Simulation summary

| compound | symmetry | case | theory | remark | result |
|---|---|---|---|---|---|
| ordered Zr0.5Ti0.5Si | Cmmm | - | vdW-DF-cx | doubtful | average vF 3.765 10⁵ m/s |
| ordered Hf0.25Ti0.75O2 | Immm | +3.6% biaxial strain in the (001) plane | GFN1-xTB (tight binding) | - | volume 10.3 Å^3/atom |
| PbO | - | sheet, +0.5% biaxial strain in its plane | LDA | - | calculated Eg 2.39 eV |
| Ti2PbBaO6 | P4/mmm | - | rSCAN | - | calculated Eg^dir 2.249 eV |
| TaTiSi2 | Pmm2 | - | MACE-MPA-0 (machine-learned potential) | - | volume 15.2 Å^3/atom |
| Ti2ZrPb3O9 | Pmm2 | - | PBE | doubtful | length of lattice vector c 4.661 Å |
| NiRu3Si4 | Pm | -3.6% biaxial strain in the (100) plane | PBEsol+SOC | - | calculated Eg 0.00 eV |
| ordered Sr0.5Ca0.5SnO3 | P4/mmm | - | PBE | - | CBM effective mass 0.19 m₀ |